Simulation summary

1. PbBiO₂F (space group P2₁/m, #11): DFT-PBEsol unit-cell parameter a 6.565 Å, lattice parameter b 3.839 Å, lattice constant c 7.685 Å, volumetric mass density 8.568 g/cm³, mean nearest-neighbour (NN) spacing 2.358 Å, lattice parameter β (conventional cell) 110.8 °
2. PbZnSSe (space group P6₃mc, #186), at 2 GPa: r2SCAN+rVV10 unit-cell parameter a 3.861 Å, lattice constant c 14.98 Å, volumetric mass density 6.589 g/cm³, mean nearest-neighbour (NN) spacing 2.484 Å, min. S–1NN distance 2.339 Å, d_max from S to its first coordination shell 2.339 Å
3. ordered Mg₀.₅Zn₀.₅O (space group P4/nmm, #129), -1% (001) biaxial strain: DFT (r2SCAN) unit-cell parameter a 2.969 Å, lattice constant c 8.554 Å, volumetric mass density 5.360 g/cm³, mean nearest-neighbour (NN) spacing 2.099 Å, min. Zn–1NN distance 2.099 Å, d_max from Zn to its first coordination shell 2.172 Å
4. BaZrO3 (space group I4/mcm), -1.5% biaxial strain in the (001) plane: DFT-PBEsol unit-cell parameter a 5.809 Å, lattice constant c 8.459 Å, volumetric mass density 6.435 g/cm³, mean nearest-neighbour (NN) spacing 2.219 Å, min. Zr–1NN distance 2.073 Å, d_max from Zr to its first coordination shell 2.115 Å; vs experiment: unstrained BaZrO3 (Pm-3m): density 6.26 g/cm³ (pycnometry)
5. Mg₂HfTiN₄ (space group P2/m, #10), +1% [001] uniaxial strain: hybrid DFT (HSE06) unit-cell parameter a 5.347 Å, lattice parameter b 3.084 Å, lattice constant c 5.396 Å, volumetric mass density 6.566 g/cm³, mean nearest-neighbour (NN) spacing 2.147 Å, min. Mg–1NN distance 2.211 Å
6. InAlAsSb (space group Pmm2), at 1 GPa: DFT (r2SCAN) unit-cell parameter a 4.281 Å, lattice parameter b 4.329 Å, lattice constant c 6.100 Å, volumetric mass density 4.973 g/cm³, mean nearest-neighbour (NN) spacing 2.575 Å, min. Al–1NN distance 2.504 Å
7. CsKSb₂O₄ (space group C2, #5): DFT (r2SCAN) unit-cell parameter a 7.875 Å, lattice parameter b 9.973 Å, lattice constant c 5.555 Å, volumetric mass density 4.392 g/cm³, mean nearest-neighbour (NN) spacing 2.183 Å, lattice parameter β (conventional cell) 123.8 °
8. SbO₂At (space group Cmcm, #63): r2SCAN+D3(BJ) unit-cell parameter a 3.827 Å, lattice parameter b 21.12 Å, lattice constant c 3.993 Å, volumetric mass density 7.485 g/cm³, mean nearest-neighbour (NN) spacing 2.294 Å, min. Sb–1NN distance 1.943 Å
9. LaY₂NC₂ (space group P3̄m1, #164), +1% (0001) biaxial strain: DFT (r2SCAN) unit-cell parameter a 3.645 Å, lattice constant c 9.044 Å, volumetric mass density 5.661 g/cm³, mean nearest-neighbour (NN) spacing 2.563 Å, min. Y–1NN distance 2.512 Å, d_max from Y to its first coordination shell 2.582 Å
10. stannite Cu₂CdSnSe₄, +4.5% [001] uniaxial strain: DFT (r2SCAN) unit-cell parameter a 5.753 Å, lattice constant c 11.98 Å, volumetric mass density 5.644 g/cm³, mean nearest-neighbour (NN) spacing 2.480 Å, min. Cd–1NN distance 2.664 Å, d_max from Cd to its first coordination shell 2.664 Å; vs experiment: unstrained Cu2CdSnSe4 (stannite, I-42m): a = 5.814, c = 11.47 Å (300 K), density 5.77 g/cm³ (298 K)
11. Sr₄As₂ClBr (space group P2/m, #10), -1% (100) biaxial strain: DFT (r2SCAN) unit-cell parameter a 7.767 Å, lattice parameter b 4.488 Å, lattice constant c 7.774 Å, volumetric mass density 4.002 g/cm³, mean nearest-neighbour (NN) spacing 3.106 Å, min. Cl–1NN distance 3.303 Å
12. Rb₂CaCl₂I₂ (space group I4/mmm, #139), at 1.5 GPa: DFT (r2SCAN) unit-cell parameter a 5.270 Å, lattice constant c 17.98 Å, volumetric mass density 3.563 g/cm³, mean nearest-neighbour (NN) spacing 3.018 Å, min. Ca–1NN distance 2.635 Å, d_max from Ca to its first coordination shell 2.635 Å
13. NbS₂ (space group P6₃/mmc, #194): r2SCAN+D3(BJ) unit-cell parameter a 3.352 Å, lattice constant c 23.57 Å, volumetric mass density 4.549 g/cm³, mean nearest-neighbour (NN) spacing 2.472 Å; vs experiment: NbS2 (rhombohedral, R3m): density 4.4 g/cm³ (298 K)
14. Mn₃Ge (space group P6₃/mmc, #194): DFT-PBEsol unit-cell parameter a 5.084 Å, lattice constant c 4.106 Å, volumetric mass density 8.578 g/cm³, mean nearest-neighbour (NN) spacing 2.478 Å; vs experiment: a = 5.36, c = 4.32 Å (hexagonal DO19)
15. TaN (space group I41md), +1.6% biaxial strain in the (001) plane: DFT (r2SCAN) unit-cell parameter a 2.952 Å, lattice constant c 10.18 Å, volumetric mass density 14.59 g/cm³, mean nearest-neighbour (NN) spacing 2.246 Å, min. Ta–1NN distance 2.246 Å, d_max from Ta to its first coordination shell 2.264 Å; vs experiment: unstrained TaN (ε, hexagonal, P-62m): density 13800 kg/m³
16. Rb₂VCl₃F (space group Immm, #71), +1.6% [001] uniaxial strain: hybrid DFT (HSE06) (remark: not the ground state) unit-cell parameter a 4.219 Å, lattice parameter b 5.094 Å, lattice constant c 16.97 Å, volumetric mass density 3.163 g/cm³, mean nearest-neighbour (NN) spacing 2.623 Å, min. F–1NN distance 2.109 Å
17. Si4C3Ge (space group I-42m), -0.8% uniaxial strain along [001]: DFT (r2SCAN) unit-cell parameter a 4.674 Å, lattice constant c 9.152 Å, volumetric mass density 3.671 g/cm³, mean nearest-neighbour (NN) spacing 1.964 Å, min. Ge–1NN distance 2.237 Å, d_max from Ge to its first coordination shell 2.237 Å
18. Ta₈AlGaGe₂ (space group P422, #89): DFT (r2SCAN) unit-cell parameter a 6.270 Å, lattice constant c 5.123 Å, volumetric mass density 13.93 g/cm³, mean nearest-neighbour (NN) spacing 2.638 Å, mean interatomic distance between tantalum and its 15 nearest neighbouring atoms 3.063 Å
19. W₃Pt (space group P2/m, #10): DFT (r2SCAN) unit-cell parameter a 2.703 Å, lattice parameter b 4.182 Å, lattice constant c 5.621 Å, volumetric mass density 19.66 g/cm³, mean nearest-neighbour (NN) spacing 2.694 Å, mean interatomic distance between tungsten and its 12 nearest neighbouring atoms 2.830 Å
20. WAlO₄ (space group Cmmm, #65), -4.5% [001] uniaxial strain: DFT (r2SCAN) unit-cell parameter a 6.374 Å, lattice parameter b 6.749 Å, lattice constant c 2.700 Å, volumetric mass density 7.858 g/cm³, mean nearest-neighbour (NN) spacing 1.886 Å, min. O–1NN distance 1.858 Å; vs experiment: unstrained WAlO4 (C2/m): density 7.69 g/cm³ (single crystal)
21. Al2GaP3 (space group R3): DFT (r2SCAN) unit-cell parameter a 6.683 Å, lattice constant c 19.05 Å, volumetric mass density 2.928 g/cm³, mean nearest-neighbour (NN) spacing 2.366 Å
22. Ti₃IrRhIn₃ (space group P6̄, #174): DFT (r2SCAN) unit-cell parameter a 7.310 Å, lattice constant c 3.047 Å, volumetric mass density 9.224 g/cm³, mean nearest-neighbour (NN) spacing 2.731 Å
23. Ru₂Pt₃ (space group R3̄m, #166), +0.8% (0001) biaxial strain: DFT (r2SCAN) unit-cell parameter a 2.746 Å, lattice constant c 33.87 Å, volumetric mass density 17.73 g/cm³, mean nearest-neighbour (NN) spacing 2.681 Å, min. Pt–1NN distance 2.746 Å, d_max from Pt to its first coordination shell 2.846 Å
24. VWAl (space group Cmcm, #63): DFT (r2SCAN) unit-cell parameter a 3.137 Å, lattice parameter b 12.99 Å, lattice constant c 4.272 Å, volumetric mass density 9.991 g/cm³, mean nearest-neighbour (NN) spacing 2.646 Å